First-principles data

Cu2ThAs2 [P-3m1, No. 164] by r2SCAN meta-GGA (remark: doubtful: the cell is unstable against strain in DFT) -> bulk elastic modulus 102 GPa
SnMnNa2S4 [I-4, No. 82], using the Na2MnSnSe4 cell parameters by HSE06 hybrid DFT -> reflectance at 589 nm 16.12 %, real part of the complex refractive index at 589 nm 2.342, absorption index k at 589 nm 0.000, real part of the complex refractive index at 193 nm 2.283, absorption index k at 193 nm 1.268
6H-SiC, applied [11-20]–[1-100] shear of +3.6% by HSE06+BSE -> refractive index n at 589 nm with electron-hole interaction 2.658 [measured: unstrained SiC (6H, P63mc): refractive index 2.7]
ZrNbSi2Bi2 [P4mm] by DFT (PBEsol) -> mass density 9.100 g/cm³, average nearest-neighbor distance 2.771 Å, cell length a 3.736 Å, lattice parameter c 8.604 Å, Bi-site bond length averaged over the 9 nearest neighbours 3.162 Å
Pt9Ti2Mg [P4/mmm, No. 123] by SOGGA (remark: doubtful: it includes the strain energy of another functional's geometry) -> formation enthalpy -0.82 eV/atom
Mg2GeO4 [I4/mmm, No. 139] by r2SCAN meta-GGA -> conduction-band effective mass 0.31 m_e
BeCdMg4S6 [P2/m, No. 10] by DFT (PBEsol) (remark: without LO-TO splitting) -> top zone-centre optical mode 387 cm^-1
FeV11 [Immm, No. 71] by r2SCAN meta-GGA -> D(E) averaged from about 0.4 eV below to about 0.4 eV above EF 1.314 states/eV per atom, G_Hill 39.97 GPa, Young's modulus (Voigt–Reuss–Hill average) 112.5 GPa, isotropic Poisson ratio (VRH) 0.408, speed of sound (longitudinal, polycrystalline) 6.229 km s⁻¹, polycrystalline transverse sound velocity 2.458 km s⁻¹
BaRu3Ni2 [P6/mmm] by PET-OMat-S (machine-learned potential) -> bulk elastic modulus 134 GPa
GaZn2Y3 [P-3m1, No. 164], ε_biax = +0.8% in the (0001) plane by r2SCAN+SOC -> volume per atom 23.0 A^3/atom
Co2Pt [C2/m], spins up-up-down-down by DFT (PBEsol) -> net magnetization 0.00 μ_B/atom
FeMg2O4 [Cmmm, No. 65], magnetic moments in a 120° spiral by WC -> net magnetization 0.00 μ_B/atom
PdIr2Si2 [P-3m1] by PET-OMat-S (machine-learned potential) -> c44 43.01 GPa, isotropic Poisson ratio (VRH) 0.385, speed of sound (longitudinal, polycrystalline) 4.696 km s⁻¹, polycrystalline transverse sound velocity 2.028 km s⁻¹, Debye temperature ΘD from the average sound velocity 278.1 K
Rb2HgF6 [Fm-3m], -1.6% uniaxial strain along [001] by DFT (PBEsol) -> volume per atom 18.1 A^3/atom
Hf2CN4 [P-3m1, No. 164] by PET-OMat-S+D3(BJ) (machine-learned potential) -> G_Hill 32.32 GPa, Young's modulus (Voigt–Reuss–Hill average) 91.37 GPa, c11 238.4 GPa, c12 176.5 GPa, c13 104.8 GPa, c33 338.3 GPa
AlGa2InSb4 [P-42m, No. 111] by PET-MAD-S 1.6 (machine-learned potential) -> volume per atom 30.6 A^3/atom
FeBa4 [Pm-3m, No. 221] by HSE06 hybrid DFT -> volume per atom 56.2 A^3/atom
Ni2Pt3Co2 [R3m, No. 160] by DFT (PBEsol) -> D(E) averaged from about 0.2 eV below to about 0.2 eV above EF 1.169 states/eV per atom, near-EF spin polarization -64.87 %, largest on-site spin moment 1.939 μ_B
Cu2BaO4 [I4_1/a, No. 88] by r2SCAN meta-GGA (remark: doubtful) -> conduction-band effective mass 7.72 m_e
Zn2Pd2La [I4/mmm, No. 139] by MACE-MPA-0 (machine-learned potential) -> formation enthalpy -0.65 eV/atom
CsPo [Pbam], +3% biaxial strain in the (001) plane by TASK -> computed energy band gap 1.46 eV
BC2V6 [R-3, No. 148], ε_biax = -1% in the (0001) plane by DFT (PBEsol) -> volume per atom 10.7 A^3/atom
MnBAsO [Pmc2_1, No. 26], under an applied pressure of 6 GPa by r2SCAN meta-GGA -> largest on-site spin moment 3.623 μ_B
ZrS2O6 [P-3m1], on the lattice of ZrSe2O6 by rev-vdW-DF2 -> G_Hill 21.66 GPa, Young's modulus (Voigt–Reuss–Hill average) 50.07 GPa, c11 140.7 GPa, c12 31.47 GPa, c13 2.54 GPa